compound & symmetry & case & functional & result \\
\hline
orthorhombic Ag3CuLaSi2 & Amm2, #38 & ε_biax = +1.5% in the (001) plane & PBEsol & mean atomic volume 17.8 A^3/atom \\
cubic ordered Nb3Al0.5Ga0.5 & Pm-3, #200 & same cell size and shape as Nb6AlSn & PBEsol & density of states within about 0.2 eV of the Fermi energy 1.487 states/eV per atom \\